First-principles data

fluorinated monoclinic ZrO₂(1̄11) with a surface F density of 18.0 × 10¹⁴ cm⁻², surface Zr atom (bonded to 5 F and 3 O; 1.8 Å below the surface's top heavy atom; one of 3 alike) by r2SCAN ΔSCF on r2SCAN+rVV10 geometries (remark: its lab check passed, but had no case like this; the surface is metastable, as it has a lower form; less sure for a transition metal in a compound) => Zr 3d5/2 relative binding energy (substrate line set to zero) 0.88 eV, initial-state term of ΔEB(Zr 3d5/2) relative to the substrate line 0.40 eV, Zr 3d5/2 final-state shift vs. the substrate line 0.48 eV